Calculated properties

MgZr2Si [P4/mmm] / DFT (PBEsol) / Debye temperature ΘD from the average sound velocity: 381.7 K
Mg2CdZnS4 [Cm] / SevenNet-0 (machine-learned potential) / Debye temperature ΘD from the average sound velocity: 302.9 K